- Zr6N6Te2S (P-31m): WC calculated band gap 0.00 eV